Computed values

Within PBE+D3(BJ), ordered HfS₁.₂₅Se₀.₇₅ in P3m1, trigonal is found to have a formation energy of -1.56 eV per atom.
Sc4YN5 in I4/mmm was studied in GGA-PBE, where its formation energy equals -1.81 eV per atom.